Computed values

When Sc3ZnN (space group Pm-3m, #221) is calculated with TASK (remark: doubtful: the average over energy may be far from the value at the Fermi level itself, and can even change the other way), the average DOS within approximately ±0.2 eV of the Fermi level is 0.186 states/eV per atom.
We ran r2SCAN+D3(BJ)-ATM on PdCu2 (space group C2/m) (-1.2% uniaxial strain along [100]) and found that its average DOS within approximately ±0.2 eV of the Fermi level is 0.297 states/eV per atom, its strain energy per atom is 0.385 meV/atom and its σ (uniaxial, tension positive) is -0.940 GPa.
We ran PBEsol+DMFT on NbZr3C2N2 (space group Cmmm, #65) and found that its max. long-lived d moment (PM state) is 0.094 μ_B, its max. d-shell μ_inst is 1.643 μ_B and its quasiparticle mass enhancement 1/Z is 1.034.
When HfTiMo6 (space group Cmmm) is calculated with DFT (PBEsol), the θD^el is 367.0 K.
When Pt2Ni4Al3Ge3 (space group I4/mmm, #139) is calculated with DFT (PBEsol), the ΔHf is -0.44 eV/atom.
We ran HSE06 hybrid DFT on BaReN3 (space group Cmcm, #63) (keeping the BaMnN3 lattice) and found that its average DOS within approximately ±0.2 eV of the Fermi level is 0.226 states/eV per atom.
We ran r2SCAN meta-GGA on PdP2 (space group C2/c) (-1.6% uniaxial strain along [001]) and found that its strain energy per atom is 4.237 meV/atom and its σ (uniaxial, tension positive) is -5.015 GPa.
When Sc3AlN4 (space group Pm-3m) (+4.5% biaxial strain in the (001) plane, other dimensions held) is calculated with r2SCAN meta-GGA, the strain energy per atom is 61.10 meV/atom and the average in-plane normal stress (+ tensile, − compressive) is 18.14 GPa.
We ran DFT (PBEsol) on MgHf2Pt2 (space group Immm, #71) and found that its aggregate compressional wave velocity VP is 4.071 km/s, its polycrystalline transverse sound velocity is 1.963 km/s and its θD^el is 249.1 K.
We ran DFT (PBEsol) on ordered Cs0.25Rb0.75Cl2 (space group Cm, #8) (remark: doubtful) and found that its me* is 1.50 m0.
We ran GW (G₀W₀@HSE06) on InGaAlSb3 (space group Cc) and found that its calculated electronic band gap is 1.29 eV.
We ran HSE12s+SOC on AlSc2Zr (space group P4/mmm, #123) (keeping the MgSc2Zr lattice) and found that its calculated electronic band gap is 0.00 eV.